First-principles data

Sc5InN6 (P-3m1, No. 164) by PBEsol (remark: doubtful: the gap is so narrow that the bands may be inverted) → hole mass (harmonic mean over directions) 0.377 m_e
CsScS2O8 (P-3m1, No. 164) by LDA (remark: doubtful) → hole mass (harmonic mean over directions) 2.876 m_e
In2PbBr6 (R3) by rVV10 → hole mass (harmonic mean over directions) 1.426 m_e, shear modulus (Hill average) 5.08 GPa, Young's modulus (Hill average) 13.34 GPa, elastic constant C11 21.30 GPa, elastic constant C12 8.10 GPa
Ga2Al2Te3SSe2 (P1) by HISS → hole mass (harmonic mean over directions) 0.782 m_e, energy of mixing from GaAlS2Se and GaAlTe2Se in the Cm structure 12.74 meV/atom